Sc6CN2 (C2/m), temperature: 1600; PET-MAD; difference between the largest and the smallest expansion along the cell's axes, from 300 K to 1600 K, in dynamics under a universal potential 5.7 10⁻⁶/K
Pt2Ga2Al (P-3m1), temperature: 1600; PET-MAD; difference between the largest and the smallest expansion along the cell's axes, from 300 K to 1600 K, in dynamics under a universal potential 1.2 10⁻⁶/K
Fe3Ir5 (Cmmm), temperature: 1600; PET-OMat; difference between the largest and the smallest expansion along the cell's axes, from 300 K to 1600 K, in dynamics under a universal potential 2.6 10⁻⁶/K
TiMn2Al5 (I4/mmm), temperature: 1600; PET-OMat; difference between the largest and the smallest expansion along the cell's axes, from 300 K to 1600 K, in dynamics under a universal potential 3.0 10⁻⁶/K
ScHf3N4 (Pm-3m), temperature: 1600; PET-MAD; difference between the largest and the smallest expansion along the cell's axes, from 300 K to 1600 K, in dynamics under a universal potential 0.0 10⁻⁶/K
HfNb6Mo2 (C2/m), temperature: 1600; PET-MAD; difference between the largest and the smallest expansion along the cell's axes, from 300 K to 1600 K, in dynamics under a universal potential 4.6 10⁻⁶/K
La2Pt4B (P21/m), temperature: 1600; PET-MAD; difference between the largest and the smallest expansion along the cell's axes, from 300 K to 1600 K, in dynamics under a universal potential 8.5 10⁻⁶/K
cubic double perovskite Sr2AlSbO6, temperature: 1600; PET-MAD; difference between the largest and the smallest expansion along the cell's axes, from 300 K to 1600 K, in dynamics under a universal potential 0.0 10⁻⁶/K
LaNi4Si (Cmmm), temperature: 1600; PET-MAD; difference between the largest and the smallest expansion along the cell's axes, from 300 K to 1600 K, in dynamics under a universal potential 11.3 10⁻⁶/K
FeAl3Si2 (Pbcn), temperature: 1600; PET-MAD; difference between the largest and the smallest expansion along the cell's axes, from 300 K to 1600 K, in dynamics under a universal potential 3.5 10⁻⁶/K
Ta2V2C3 (C2/m), temperature: 1600; PET-MAD; difference between the largest and the smallest expansion along the cell's axes, from 300 K to 1600 K, in dynamics under a universal potential 3.5 10⁻⁶/K
Sc2Fe3Si (P63/mmc), temperature: 1600; PET-OMat; difference between the largest and the smallest expansion along the cell's axes, from 300 K to 1600 K, in dynamics under a universal potential 2.5 10⁻⁶/K